{"formula": "zinc copper oxide (Zn7CuO8)", "sg": "P4/mmm", "case": "biaxial ε_∥ = -1%, (110) plane", "xc": "HSE06", "largest local magnetic moment (spin contribution) [Bohr magnetons]": 0.783}